At the HSE06 (relaxed in HSE06) level, an O vacancy in amorphous InGaZnO4 (cooled at 270 K/ps) (168-atom sample no. 1, Fermi level at the conduction band minimum, against ½O2) (remark: a learned potential made the glass; not checked against measurements; corrected for the glass's own relaxation) shows a formation energy at the most stable site (charge +2) of 2.30 eV.